First-principles data

transition-state theory on optB88-vdW//r2SCAN+rVV10 run on amorphous Al₂O₃ with 7.2×10¹⁴ OH/cm², reaction C2H5O* + H2 → C2H6O + H* at a full inhibitor layer of iodoethane (bound by EtI + H* → C2H5* + HI; 4.5 per nm²), 1.11 nm² supercell, gas pressure 10 Pa (remark: r2SCAN+rVV10 missed its lab check on layers' densities and losses; one patch of a glass that a learned potential made; the slab has a lower form) finished: Arrhenius activation energy of desorption of the gaseous product (250 °C) = 0.57 eV, log10 of the rate constant of desorption of the gaseous product in s⁻¹ (250 °C) = 12.8
transition-state theory on r2SCAN+rVV10 run on bare W(110) surface, reaction [C4H3N]H* + MoCl5 → [C4H3N]MoCl4* + HCl at a full inhibitor layer of pyrrole (bound by pyrrole → C4H4N* + ½ H2; 4.7 per nm²), 1.48 nm² supercell, gas pressure 10 Pa (remark: not checked against measurements; each molecule is taken to wait as the bound ion; the separated products may be too high; with estimated vibrations) finished: Arrhenius activation energy of desorption of the gaseous product (400 °C) = 0.58 eV, log10 of the prefactor of desorption of the gaseous product in s⁻¹ (400 °C) = 16.1, log10 of the rate constant of desorption of the gaseous product in s⁻¹ (400 °C) = 11.7
transition-state theory on optB88-vdW//r2SCAN+rVV10 run on amorphous HfO₂ with 6.7×10¹⁴ OH/cm², reaction OH* + nPrCOOH → C4H7O2* + H2O (nPrCOOH = butanoic acid), 1.19 nm² supercell, gas pressure 10 Pa (remark: not checked against measurements; an upper limit; one patch of a glass that a learned potential made; other bonds change too; with estimated vibrations) finished: Arrhenius activation energy of desorption of the gaseous product (250 °C) = 0.94 eV, log10 of the rate constant of desorption of the gaseous product in s⁻¹ (250 °C) = 7.3
transition-state theory on optB88-vdW//r2SCAN+rVV10 run on β-Si3N4(0001) with 6.0 OH and 6.0 NH per nm², reaction O-H* + Ru(EtCp)(NC4H4) → O-Ru(EtCp)* + pyrrole (Ru(EtCp)(NC4H4) = (ethylcyclopentadienyl)(pyrrolyl)ruthenium), 1.50 nm² cell, gas at 10 Pa (remark: not checked against measurements; the slab has a lower form) finished: Arrhenius activation energy of desorption of the gaseous product (250 °C) = 1.01 eV, log10 of the rate constant of desorption of the gaseous product in s⁻¹ (250 °C) = 7.9
transition-state theory on ωB97M-V//r2SCAN+rVV10 run on amorphous Ta₂O₅ with 4.7×10¹⁴ OH/cm², reaction O-H* + Ru(EtCp)(NC4H4) → O-Ru(EtCp)* + pyrrole (Ru(EtCp)(NC4H4) = (ethylcyclopentadienyl)(pyrrolyl)ruthenium), 1.27 nm² supercell, gas pressure 10 Pa (remark: not checked against measurements; one patch of a glass that a learned potential made; the slab has a lower form) finished: Arrhenius activation energy of desorption of the gaseous product (250 °C) = 0.88 eV, log10 of the rate constant of desorption of the gaseous product in s⁻¹ (250 °C) = 8.8
transition-state theory on r2SCAN+rVV10 run on NH₂-functionalized α-cristobalite SiO₂(101) (4.9 groups nm⁻²), reaction NH2* + aniline → NHPh* + NH3, 1.63 nm² supercell, gas pressure 10 Pa (remark: not checked against measurements; the slab has a lower form; the surface is metastable, as it has a lower form) finished: Arrhenius activation energy of desorption of the gaseous product (250 °C) = 0.32 eV, log10 of the prefactor of desorption of the gaseous product in s⁻¹ (250 °C) = 15.1, log10 of the rate constant of desorption of the gaseous product in s⁻¹ (250 °C) = 12.0
transition-state theory on optB88-vdW//r2SCAN+rVV10 run on w-CoO(0001) with a bridging OH density of 5.7 × 10¹⁴ cm⁻² (Co native oxide model), reaction C6H6N* + H2O → aniline + OH* at a full inhibitor layer of aniline (bound by aniline + OH* → C6H6N* + H2O; 3.6 per nm²), 1.40 nm² supercell, gas pressure 10 Pa (remark: r2SCAN+rVV10 missed its lab check on layers' densities and losses; this method nearly closes the oxide's gap) finished: Arrhenius activation energy of desorption of the gaseous product (250 °C) = 1.06 eV, log10 of the rate constant of desorption of the gaseous product in s⁻¹ (250 °C) = 8.5, log10 of the reaction probability per collision (250 °C) = -3.2
transition-state theory on optB88-vdW//r2SCAN+rVV10 run on amorphous WO3 with 4.1 OH per nm² (a model of tungsten's native oxide), reaction O-H* + Hf(MeCp)2Me2 → O-Hf(MeCp)2Me* + CH4 (Hf(MeCp)2Me2 = dimethylbis(methylcyclopentadienyl)hafnium), 1.46 nm² cell, gas at 10 Pa (remark: not checked against measurements; one patch of a glass that a learned potential made) finished: Arrhenius activation energy of desorption of the gaseous product (250 °C) = 0.12 eV, log10 of the rate constant of desorption of the gaseous product in s⁻¹ (250 °C) = 12.1
transition-state theory on rev-vdW-DF2//r2SCAN+rVV10 run on bare Ru(0001) surface, reaction [C2H5O]* + Ru(tmm)(CO)3 → [C2H5O]Ru(tmm)(CO)2* + CO (Ru(tmm)(CO)3 = tricarbonyl(trimethylenemethane)ruthenium) at a full inhibitor layer of ethanol (bound by EtOH → C2H5O* + ½ H2; 5.7 per nm²), less one molecule per cell,, 1.57 nm² supercell, gas pressure 10 Pa (remark: not checked against measurements; with estimated vibrations) finished: Arrhenius activation energy of desorption of the gaseous product (250 °C) = 0.42 eV, log10 of the rate constant of desorption of the gaseous product in s⁻¹ (250 °C) = 10.6
transition-state theory on HSE06-D3(BJ)//r2SCAN+rVV10 run on amorphous MoO3 with 4.1 OH per nm² (a model of molybdenum's native oxide), reaction C3H9OSi* + H2O → C3H10OSi + OH* at a full inhibitor layer of (dimethylamino)trimethylsilane (bound by SiMe3(NMe2) + H* → SiC3H9* + C2H7N; 2.7 per nm²), 1.46 nm² cell, gas at 10 Pa (remark: r2SCAN+rVV10 missed its lab check on layers' densities and losses; one patch of a glass that a learned potential made) finished: Arrhenius activation energy of desorption of the gaseous product (250 °C) = 0.73 eV, log10 of the rate constant of desorption of the gaseous product in s⁻¹ (250 °C) = 11.7
transition-state theory on r2SCAN+rVV10 run on Cu₂O(100) surface bearing 5.6 bridging OH groups per nm², representing the native oxide of copper, reaction Ru(cymene)(chd) → Ru(cymene)* + chd (with one of the surface's OH pulled off it and onto the Ru in the product's settled form; Ru(cymene)(chd) = (1,3-cyclohexadiene)(p-cymene)ruthenium), 1.43 nm² supercell, gas pressure 10 Pa (remark: not checked against measurements; with estimated vibrations) finished: Arrhenius activation energy of desorption of the gaseous product (250 °C) = 0.75 eV, log10 of the prefactor of desorption of the gaseous product in s⁻¹ (250 °C) = 16.0, log10 of the rate constant of desorption of the gaseous product in s⁻¹ (250 °C) = 8.8
transition-state theory on optB88-vdW//r2SCAN+rVV10 run on bare Cu(111) surface, reaction [C4H9S]* + Ru(tmm)(CO)3 → [C4H9S]Ru(tmm)(CO)2* + CO (Ru(tmm)(CO)3 = tricarbonyl(trimethylenemethane)ruthenium) at a full inhibitor layer of butanethiol (bound by BuSH → C4H9S* + ½ H2; 6.1 per nm²), less one molecule per cell,, 1.48 nm² supercell, gas pressure 10 Pa (remark: not checked against measurements; with estimated vibrations) finished: Arrhenius activation energy of desorption of the gaseous product (250 °C) = 0.47 eV, log10 of the rate constant of desorption of the gaseous product in s⁻¹ (250 °C) = 9.5